Calculated properties

Formula & Space group & Functional & Remark & Result & experiment \\
\hline
InMgCuTe3 & Cm & HSE06 hybrid DFT & - & electronic dielectric constant 7.60; refractive index 2.76; birefringence Δn 0.039; reflectance R (hν < Eg) 0.219; electronic dipole polarizability 30.6 Å³ per formula unit & - \\
Nb2MgS4 & Pnnm & r2SCAN meta-GGA & - & electronic dielectric constant 11.9; ionic part of the relative permittivity 2.01; refractive index 3.44; birefringence Δn 1.257; reflectance R (hν < Eg) 0.302; electronic dipole polarizability 23.7 Å³ per formula unit & - \\
WOBr4 & I4 & r2SCAN and r2SCAN+rVV10 & - & electronic dielectric constant 6.06; ionic part of the relative permittivity 2.94; refractive index 2.46; birefringence Δn 0.226; reflectance R (hν < Eg) 0.178; electronic dipole polarizability 23.5 Å³ per formula unit & - \\
InLa3O6 & Cmc21 & HSE06 hybrid DFT & - & electronic dielectric constant 3.93; refractive index 1.98; birefringence Δn 0.056; reflectance R (hν < Eg) 0.109; electronic dipole polarizability 19.4 Å³ per formula unit & - \\
BiCa2Sr2SbO & I4mm & r2SCAN and r2SCAN+rVV10 & - & electronic dielectric constant 7.82; ionic part of the relative permittivity 9.92; refractive index 2.80; birefringence Δn 0.133; reflectance R (hν < Eg) 0.224; electronic dipole polarizability 32.3 Å³ per formula unit & - \\
CaSb2F12 & P-1 & r2SCAN and r2SCAN+rVV10 & - & electronic dielectric constant 2.06; ionic part of the relative permittivity 2.74; refractive index 1.44; birefringence Δn 0.004; reflectance R (hν < Eg) 0.032; electronic dipole polarizability 13.3 Å³ per formula unit & - \\
KLiMnO2 & C2/m & HSE06 hybrid DFT & - & electronic dielectric constant 3.17; refractive index 1.78; birefringence Δn 0.057; reflectance R (hν < Eg) 0.079; electronic dipole polarizability 6.72 Å³ per formula unit & - \\
In2S3 & Cc & r2SCAN and r2SCAN+rVV10 & - & electronic dielectric constant 5.62; ionic part of the relative permittivity 4.36; refractive index 2.37; birefringence Δn 0.041; reflectance R (hν < Eg) 0.165; electronic dipole polarizability 18.7 Å³ per formula unit & In2S3 (β, I41/amd): electronic permittivity = 6.5 (300 K, n-type); In2S3 (γ, P-3m1): refractive index = 3.06 (300 K, As-doped) \\
Y2Ba3F12 & P4/mbm & HSE06 hybrid DFT & - & electronic dielectric constant 2.33; refractive index 1.53; birefringence Δn 0.002; reflectance R (hν < Eg) 0.043; electronic dipole polarizability 19.5 Å³ per formula unit & - \\
Bi2OSe2 & Cmc21 & r2SCAN and r2SCAN+rVV10 & - & electronic dielectric constant 12.2; ionic part of the relative permittivity 52.8; refractive index 3.50; birefringence Δn 0.475; reflectance R (hν < Eg) 0.308; electronic dipole polarizability 23.1 Å³ per formula unit & - \\
TiLuO3 perovskite & - & HSE06 hybrid DFT & - & electronic dielectric constant 4.80; refractive index 2.19; birefringence Δn 0.084; reflectance R (hν < Eg) 0.139; electronic dipole polarizability 7.53 Å³ per formula unit & - \\
LaAuSn & F-43m & HSE06 hybrid DFT & - & electronic dielectric constant 22.7; refractive index 4.77; birefringence Δn 0.000; reflectance R (hν < Eg) 0.427; electronic dipole polarizability 17.7 Å³ per formula unit & - \\
SnCa5S6 & C2/m & HSE06 hybrid DFT & - & electronic dielectric constant 5.32; refractive index 2.31; birefringence Δn 0.007; reflectance R (hν < Eg) 0.156; electronic dipole polarizability 39.8 Å³ per formula unit & - \\
AgBaPS4 & I-4 & r2SCAN and r2SCAN+rVV10 & has imaginary modes & electronic dielectric constant 4.60; refractive index 2.14; birefringence Δn 0.213; reflectance R (hν < Eg) 0.133; electronic dipole polarizability 25.6 Å³ per formula unit; highest polar LO phonon frequency 564 cm^-1 & - \\
AlSrH5 & Pbcm & HSE06 hybrid DFT & - & electronic dielectric constant 4.18; refractive index 2.04; birefringence Δn 0.062; reflectance R (hν < Eg) 0.118; electronic dipole polarizability 8.92 Å³ per formula unit & - \\
Ca3SiO & Imma & r2SCAN meta-GGA & - & electronic dielectric constant 14.3; ionic part of the relative permittivity 18.1; refractive index 3.79; birefringence Δn 0.020; reflectance R (hν < Eg) 0.339; electronic dipole polarizability 20.2 Å³ per formula unit & - \\